First-principles data

Y2ScAlN (P4/mmm) was studied in r2SCAN, where its imaginary part of the interband dielectric function at 0.5 eV equals 0.04, its imaginary part of the interband dielectric function at 0.75 eV equals 1.4, its imaginary part of the interband dielectric function at 1 eV equals 2.9, its imaginary part of the interband dielectric function at 1.25 eV equals 11, its imaginary part of the interband dielectric function at 1.5 eV equals 21 and its imaginary part of the interband dielectric function at 2 eV equals 26.
Within r2SCAN+rVV10, Ba4Bi2O (P21/m) is found to have an EFG tensor eigenvalue V_zz for O of -0.66 ×10²¹ V/m², a quadrupole asymmetry parameter for oxygen of 0.02, a magnitude of C_Q(O) of 0.406 MHz and a maximum oxygen nuclear quadrupole resonance (NQR) frequency of 0.122 MHz.
Within r2SCAN+rVV10, Ba2RhBiN (P4/mmm) is found to have a volume of 27.6 Å3/atom.
Within r2SCAN, Nb5Fe6Al (Immm) is found to have a ⟨q_Bader⟩(Nb) of 0.78 e, a ⟨q_Bader⟩(Fe) of -0.84 e and a ⟨q_Bader⟩(Al) of 1.14 e.
Within r2SCAN, ZrPd9Bi2 (P4/mmm) is found to have a ħω_p (intraband, unscreened) of 3.24 eV, a smallest eigenvalue of the unscreened plasma frequency tensor of 2.55 eV, a plasmonic quality factor −ε_1/ε_2 at 633 nm of 0.00, a total solar absorptance of an opaque surface of 40 %, a visible light transmittance of a 10 nm film of 16 % and a bandwidth of hyperbolic dispersion of 0.00 eV.
SrHfPt (P4/nmm) was studied in r2SCAN, where its bulk modulus K equals 60 GPa.
Within r2SCAN, Sr4Rh9Ga5 (R-3m) is found to have a first-neighbor distance r(Rh–Ga) of 2.49 Å, a first-neighbor distance r(Sr–Rh) of 3.14 Å and a first-neighbor distance r(Sr–Ga) of 3.28 Å.
CsHgMoCl6 (P312) was studied in r2SCAN+U+rVV10, where its magnitude of the spin contribution to the molybdenum magnetic moment in the presence of SOC equals 2.14 μ_B.
Cs2Cu2AuI6 (C2/m) was studied in r2SCAN+rVV10, where its mean Cs Bader volume equals 39.5 Å^3, its mean Cu Bader volume equals 16.7 Å^3, its mean Au Bader volume equals 26.4 Å^3 and its mean I Bader volume equals 45.3 Å^3.
Within r2SCAN, AgB3O5 (Pna21) is found to have an EFG tensor eigenvalue V_zz for Ag of 7.86 ×10²¹ V/m² and a quadrupole asymmetry parameter for silver of 0.80.
Within r2SCAN, CoAsS (Pmn21) is found to have a K/G of 1.28, a longitudinal sound velocity v_L of 6.79 km/s, a transverse sound velocity of 4.20 km/s, a mean sound velocity v_m of 4.63 km/s, a Debye temperature of 563 K and a theoretical minimum κ_L of 1.4 W/m-K.
MoFe3Pt4 (Pmma) was studied in r2SCAN, where its theoretical band gap including spin-orbit coupling equals 0.00 eV.
Sr2Rh3Sb (P63/mmc) was studied in r2SCAN, where its C11 equals 172 GPa, its C12 equals 65.1 GPa, its C13 equals 71.1 GPa, its C33 equals 168 GPa and its C44 equals 26.6 GPa.
Within r2SCAN, Mg3MnCo2 (Fd-3m) (remark: metallic, and in good metals electrons carry most of the heat) is found to have a K/G of 1.28, a longitudinal sound velocity v_L of 5.27 km/s, a transverse sound velocity of 3.26 km/s, a mean sound velocity v_m of 3.59 km/s, a Debye temperature of 425 K and a theoretical minimum κ_L of 1.0 W/m-K.
Within r2SCAN, Ni2PtIn (P4/mmm) is found to have a magnitude of the spin contribution to the nickel magnetic moment in the presence of SOC of 0.50 μ_B and a net μ_spin (SOC) of 0.94 μB per formula unit.
Within r2SCAN+rVV10, LaCuSb2 (P4/nmm) is found to have a reflectivity at 450 nm of 48 %, a reflectivity at 550 nm of 48 %, a reflectivity at 633 nm of 45 % and a reflectivity at 650 nm of 45 %.